At the r2SCANh level, ZnCdCu2F8 (Cmme) (remark: doubtful: it includes the strain energy of another functional's geometry) shows a configurational energy (I422 ordering taken as zero) of -2.085 meV per atom.